[rev-vdW-DF2//r2SCAN+rVV10] Ir(111) + 1.0 F nm⁻² (terrace), etch step *Ir + *F → IrF(g) (the Ir is an adatom, and takes F from the terrace), 1.02 nm^2 surface supercell (remark: not checked against measurements; another form of the site takes a further ligand with no barrier; its electronic state is in doubt; the open-shell product is less sure): reaction energy (to the separated products) = 4.82 eV
[rev-vdW-DF2] reaction step from Zn(C2H5)2F* and RuOF3* to RuO(C2H5)F3* and Zn(C2H5)F* on the Ru(0001) facet (remark: this method puts whole depositions too far uphill): reaction energy (each species adsorbed separately) = -0.38 eV
[RPBE//r2SCAN+rVV10] unpassivated, adsorbate-free Ge(001) surface, 2×1, reaction SnCl4(g) → SnCl3* + Cl* (dissociative adsorption; the two halves go to neighbouring atoms of two dimers in one row) at whichever two nearby dimer atoms give the lowest path (bare Ge and bare Ge), periodic surface cell, 2.56 nm² (remark: not checked against measurements): reaction energy (from the separated reactants to the product) = -1.47 eV
[HSE06-D3(BJ)//r2SCAN+rVV10] methylated amorphous SiO2 (a model of SiOCH), with 2.8 Si-CH3 and 1.4 OH per nm², reaction O-[C4H12NSi]* + Ta(NMe2)5 → O-Ta(NMe2)4* + [C4H12NSi]NMe2 (Ta(NMe2)5 = pentakis(dimethylamido)tantalum) at a full inhibitor layer of bis(dimethylamino)dimethylsilane (bound by SiMe2(NMe2)2 + H* → SiC4H12N* + C2H7N; 0.7 per nm²), 1.45 nm² cell (remark: not checked against measurements; one patch of a glass that a learned potential made; the slab may have a lower form): reaction energy (from the separated reactants to the adsorbed products) = -0.61 eV, reaction energy (from the separated reactants to the separated products) = -0.42 eV
[optB88-vdW//rev-vdW-DF2] elementary step Al(CH3)Cl2* + * → Al(CH3)Cl* + Cl* on Ni(111) (remark: this method puts whole depositions too far uphill; a bond is so stretched that an adsorbate may be little more than its pieces): reaction energy (each species adsorbed separately) = -0.16 eV
[r2SCAN+rVV10] otherwise H-terminated Si(110), reaction SiH2CH3* + H* → SiH2* + CH4(g) (elimination from an adsorbed fragment; the group's CH3 leaves with the other site's H) at two bonded surface atoms (Si-SiH2CH3 and Si-H), slab area 1.25 nm² per cell (remark: not checked against measurements; the path's product lies well above the lowest): reaction energy (to the adsorbed products, before desorption) = 2.20 eV
[rev-vdW-DF2] elementary step H2O* + * → OH* + H* on Mo(321) (remark: not checked against measurements): reaction energy (each species adsorbed separately) = -1.72 eV
[optB88-vdW//rev-vdW-DF2] SiI2CH3_ad → SiICH3_ad + I_ad on PtSi (011) (Si-terminated, axes b < a < c) (remark: not checked against measurements): reaction energy (each species adsorbed separately) = -0.26 eV
[RPBE//rev-vdW-DF2] the reaction SiF3CH3* → SiF2CH3* + F* on Si-terminated Mo3Si(110) (remark: not checked against measurements): reaction energy (each species adsorbed separately) = 0.09 eV
[RPBE//rev-vdW-DF2] reaction Ni(dmap)* → Ni* + dmap* on Ni/Si-terminated NiSi(111), dmap: 1-dimethylamino-2-propoxide (remark: this method puts whole depositions too far uphill): reaction energy (each species adsorbed separately) = 0.44 eV
[r2SCAN+rVV10//rev-vdW-DF2] dissociation step *CHCHCHC → *CHCHC + *CH on the Al-terminated (001) facet of theta-phase CuAl2 (remark: not checked against measurements): reaction energy (each species adsorbed separately) = -0.17 eV
[RPBE//rev-vdW-DF2] the reaction SiH2OC(CH3)(CHC(CH3)(O))* → acac* + SiH2* on Ru/Si-terminated CsCl-type RuSi(110), acac: acetylacetonate (remark: not checked against measurements): reaction energy (each species adsorbed separately) = 0.41 eV
[r2SCAN+rVV10] β-Si3N4(0001) with 6.0 OH and 6.0 NH per nm², reaction O-H* + RuO4 → O-RuO3(OH)*, 1.50 nm² cell (remark: not checked against measurements; the slab has a lower form): reaction energy (from the separated reactants to the adsorbed products, with the surface annealed) = 0.48 eV
[rev-vdW-DF2] the reaction ScI* + H* → Sc* + HI* on Al/Sc-terminated Al3Sc(111) (remark: this method puts whole depositions too far uphill): reaction energy (each species adsorbed separately) = 2.66 eV
[rev-vdW-DF2] the reaction MoBr3* → MoBr2* + Br* on Si-terminated tetragonal MoSi2(112) (remark: this method puts whole depositions too far uphill): reaction energy (each species adsorbed separately) = -0.36 eV
[RPBE//r2SCAN+rVV10] clean C54-TiSi2(001), reaction HfCp2Me2 → Hf(C5H5)Me2* + C5H5* (HfCp2Me2 = bis(cyclopentadienyl)dimethylhafnium), simulation cell cross-section 1.57 nm² (remark: not checked against measurements; other bonds change too; the slab has a lower form): reaction energy (from the separated reactants to the adsorbed products) = -0.11 eV
[rev-vdW-DF2//r2SCAN+rVV10] disordered RuO2 layer on Ru(0001), with 3.8 OH per nm² (a model of ruthenium's native oxide), reaction O-H* + Ru(tmm)(CO)3 → O-Ru(CO)3(tmm·H)* (Ru(tmm)(CO)3 = tricarbonyl(trimethylenemethane)ruthenium), 1.57 nm² cell (remark: not checked against measurements; its electronic state is in doubt; one patch of a glass that a learned potential made): reaction energy (from the separated reactants to the adsorbed products) = -1.05 eV
[HSE06-D3(BJ)//r2SCAN+rVV10 with a CCSD(T) cluster correction] 4H-polytype SiC(0001) otherwise covered by H, reaction SiH3* → SiH2* + H* (decomposition of an adsorbed fragment; the group's H moves to a surface Si atom that is two bonds from its site) at two neighbouring top atoms (Si-SiH3 and bare Si), periodic surface cell, 0.98 nm² (remark: not checked against measurements): reaction energy = -0.21 eV
[rev-vdW-DF2] the reaction SiF2CH3* → CH3* + SiF2* on Si-terminated TaSi2(10-12) (remark: not checked against measurements): reaction energy (each species adsorbed separately) = 0.11 eV
[rev-vdW-DF2//r2SCAN+rVV10] clean 2×1 Si(001) with all top-layer sites occupied by antimony, reaction Si (adatom) + Sb (top layer) → Si (top layer) + Sb (adatom) (an adatom's exchange into the top layer), periodic surface cell, 2.36 nm² (remark: not checked against measurements): reaction energy = -0.27 eV, reaction energy (to the product, at the best site found) = -0.31 eV
[r2SCAN+rVV10//rev-vdW-DF2] dissociation of adsorbed MoNCl into adsorbed MoCl and N on Mo/N-terminated β-Mo2N(001) (remark: this method puts whole depositions too far uphill): reaction energy (each species adsorbed separately) = 0.59 eV
[RPBE//rev-vdW-DF2] reaction HiPr-amd* → iPr-amd* + H* on Si-terminated NiSi2(111), HiPr-amd: N,N'-diisopropylacetamidine, iPr-amd: N,N'-diisopropylacetamidinate (remark: not checked against measurements): reaction energy (each species adsorbed separately) = 0.00 eV
[rev-vdW-DF2] dissociation of adsorbed cyclo[CH(SiH3)CHCHCHCH] into adsorbed Cp and SiH3 on the Ni-terminated (100) surface of δ-Ni2Si (lattice parameters b < a < c) (remark: not checked against measurements): reaction energy (each species adsorbed separately) = -0.29 eV
[r2SCAN+rVV10//rev-vdW-DF2] the reaction CH3CH(CH2)NC(CH3)NCH(CH3)CH3* → CH3CH(CH)NC(CH3)NCH(CH3)CH3* + H* on Co(0001) (remark: not checked against measurements): reaction energy (each species adsorbed separately) = 0.06 eV
[r2SCAN+rVV10//rev-vdW-DF2] reaction Ni(tmeda)Cl2* → NiCl2* + tmeda* on Al/Ni-terminated NiAl(110), tmeda: tetramethylethylenediamine (remark: this method puts whole depositions too far uphill; may be bound too weakly, as this method favours another spin): reaction energy (each species adsorbed separately) = -0.40 eV
[r2SCAN+rVV10//rev-vdW-DF2] the reaction CHNH* → HCN* + H* on Si-terminated IrSi(011) (axes b < a < c) (remark: not checked against measurements): reaction energy (each species adsorbed separately) = 0.60 eV
[HSE06-D3(BJ)//r2SCAN+rVV10] AlN(0001), with NH2 on three in four of the top Al atoms and NH3 on the rest, reaction N-H* + Ru(chd)(CO)3 → N-Ru(CO)3(chd·H)* (with further changes of bonds; Ru(chd)(CO)3 = tricarbonyl(1,3-cyclohexadiene)ruthenium), 1.00 nm² cell (remark: not checked against measurements; includes a surface proton's move; other bonds change too; the polar slab has an unscreened field): reaction energy (from the separated reactants to the adsorbed products) = 1.27 eV
[PBE0-D3(BJ) on r2SCAN+rVV10 geometries] amorphous phosphosilicate with a 1:8 phosphorus-to-silicon atom ratio (represented by Si32P4O74), reaction P=O + H2O → P(OH)-OH of one molecule with one P=O bond, avg. over 3 typical bond sites (remark: the same calculation in r2SCAN+rVV10 missed its lab check on reaction energies; the glass is a bond-switching model): reaction energy (from the free gas and the empty glass, negative if favourable) = 0.44 eV
[r2SCAN+rVV10//rev-vdW-DF2] elementary step Al(CH3)2Cl* + IrCl(CO)3* → Al(CH3)2Cl2* + Ir(CO)3* on Al/Ir-terminated IrAl(110) (remark: this method puts whole depositions too far uphill): reaction energy (each species adsorbed separately) = -0.04 eV
[rev-vdW-DF2] CHCHCHCCH(ads) → CHCHCHC(ads) + CH(ads) on CoSi2(111) with Si termination (remark: not checked against measurements): reaction energy (each species adsorbed separately) = 1.52 eV
[rev-vdW-DF2//r2SCAN+rVV10] bare W(110) surface, reaction HfI4 → HfI3* + I* at a full inhibitor layer of pyridine (bound by pyridine → C5H4N* + ½ H2; 4.7 per nm²), simulation cell cross-section 1.48 nm² (remark: not checked against measurements; the inhibitors move aside, over an unknown barrier): reaction energy (from the separated reactants to the adsorbed products) = 0.30 eV
[RPBE//rev-vdW-DF2] elementary step NH2* + * → NH* + H* on Pt(111) (remark: not checked against measurements): reaction energy (each species adsorbed separately) = 0.03 eV